Simulation summary

crystal	space group	theory	reflectivity (450 nm) [%]	reflectivity (550 nm) [%]	reflectivity (633 nm) [%]	reflectivity (650 nm) [%]
intermetallic Fe3Co2	#123	r2SCAN	51	52	53	53